Calculated properties

formula  space group  theory  remark  energy of mixing from KZnF3 and RbZnF3 in the Pm-3m structure [meV/atom]
RbKZn2F6  Fm-3m  WC  doubtful: it includes the strain energy of another functional's geometry  1.578